compound	case	method	remark	result
amorphous In-Zn oxide (In:Zn = 1:1)	O atom (bonded to 3 In and 1 Zn; 2.90 Å from the defect) at an O vacancy (charge 0; the missing O was bonded to 3 In and 1 Zn; nearest metals In at 2.0 Å, In at 2.4 Å, Zn at 2.6 Å, In at 2.8 Å and Zn at 3.4 Å)	r²SCAN	such values missed their lab check; a learned potential made the glass	nuclear quadrupole coupling constant C_Q of ¹⁷O -1.58 MHz; EFG tensor asymmetry 0.78
amorphous gallium zinc oxide with an atomic Ga:Zn ratio of 2:1	O atom (bonded to 3 Ga; 3.96 Å from the defect) at an O vacancy holding one H (charge +1; as H on metal; the missing O was bonded to 3 Ga; nearest metals Ga at 1.8 Å, Ga at 2.0 Å, Ga at 2.3 Å, Zn at 3.2 Å and Ga at 3.3 Å)	LAK on r2SCAN geometries	such values missed their lab check; a learned potential made the glass	nuclear quadrupole coupling constant C_Q of ¹⁷O 5.42 MHz
amorphous In-Ga oxide (In:Ga = 2:1)	O atom (bonded to 4 In; to 3 In without the defect; 2.76 Å from the defect) at interstitial H (charge -1; as H on metal; nearest metals In at 1.8 Å, In at 2.2 Å, In at 2.5 Å, In at 3.0 Å and In at 3.2 Å)	LAK on r2SCAN geometries	such values missed their lab check; a learned potential made the glass; usually not the lowest form at this charge; includes a lasting rearrangement of the glass	nuclear quadrupole coupling constant C_Q of ¹⁷O 3.72 MHz
amorphous InGaZnO₄	O atom (bonded to 1 In, 2 Ga and 1 Zn; 2.98 Å from the defect) at an O vacancy (charge 0; the missing O was bonded to 1 In, 1 Ga and 1 Zn; nearest metals Zn at 1.7 Å, Ga at 1.7 Å, In at 2.5 Å, Ga at 2.6 Å and In at 2.9 Å)	LAK on r2SCAN geometries	such values missed their lab check; a learned potential made the glass; includes a lasting rearrangement of the glass	nuclear quadrupole coupling constant C_Q of ¹⁷O 2.08 MHz